DFT results

DFT-r2SCAN gives Sc5SnS4 (space group I4/m) a L* of 69, a CIELAB a* of -4, a b* value of 0.00 and a metric chroma C*ab of 4.
r2SCAN+rVV10 predicts that PdGe4 (space group #125) has a L* of 86, a CIELAB a* of 0.00, a b* value of -1 and a metric chroma C*ab of 1.
DFT-r2SCAN gives Cu10YSr (space group #47) a L* of 82, a CIELAB a* of 3, a b* value of 7 and a metric chroma C*ab of 8.
DFT-r2SCAN gives Au6In2Ga (space group P-3m1) a L* of 79, a CIELAB a* of 5, a b* value of -4 and a metric chroma C*ab of 6.
DFT-r2SCAN gives Sc8Ge3Te4Se (space group #166) a L* of 68, a CIELAB a* of 5, a b* value of 1 and a metric chroma C*ab of 5.
DFT-r2SCAN gives Cu5Pd6Ti (space group #65) a L* of 85, a CIELAB a* of -2, a b* value of 2 and a metric chroma C*ab of 3.
DFT-r2SCAN gives Al3PtNi2Zr3 (space group #189) a L* of 78, a CIELAB a* of 0.00, a b* value of 1 and a metric chroma C*ab of 1.
DFT-r2SCAN gives Zn2Ag3Pd4 (space group #12) a L* of 81, a CIELAB a* of -1, a b* value of 7 and a metric chroma C*ab of 7.
DFT-r2SCAN predicts that V4WMo3 (space group Pmmm) has a L* of 81, a CIELAB a* of -2, a b* value of 2 and a metric chroma C*ab of 2.
r2SCAN+rVV10 predicts that NiPtBi4 (space group P21/c) has a L* of 85, a CIELAB a* of 1, a b* value of 1 and a metric chroma C*ab of 1.
r2SCAN+rVV10 predicts that Ba6Sn2OS (space group Fm-3m) has a L* of 71, a CIELAB a* of -4, a b* value of 10 and a metric chroma C*ab of 10.
DFT-r2SCAN predicts that ZnRh2Cr (space group #225) has a L* of 83, a CIELAB a* of -1, a b* value of 4 and a metric chroma C*ab of 4.
DFT-r2SCAN predicts that In5RhTb (space group #123) has a L* of 81, a CIELAB a* of 0.00, a b* value of -1 and a metric chroma C*ab of 1.
DFT-r2SCAN predicts that Al2Pt9Sc (space group #123) has a L* of 82, a CIELAB a* of -2, a b* value of -3 and a metric chroma C*ab of 4.
DFT-r2SCAN predicts that Ru5NbHf4 (space group #123) has a L* of 77, a CIELAB a* of 0.00, a b* value of 2 and a metric chroma C*ab of 2.
DFT-r2SCAN predicts that Rh3Ru3V2 (space group #47) has a L* of 89, a CIELAB a* of -1, a b* value of -1 and a metric chroma C*ab of 2.